Task: estimate the PBEsol ΔSCF on r2SCAN+rVV10 geometries result for a C atom (in C12H29N3Ta; bonded to N and 3 C) of the adsorbed product of the step O-H* + Ta(NtBu)(NEt2)3 → O-Ta(NtBu)(NEt2)2* + HNEt2 on amorphous HfO2 with 6.7 OH per nm² (coverage 0.84 per nm²) (remark: its lab check passed, but had no case like this; one small patch, and a learned potential made the glass; the product may have lower forms).
Answer: C 1s core-level binding energy (CLBE, from the surface's pre-adsorption vacuum level, aligned to one measured peak) 290.11 eV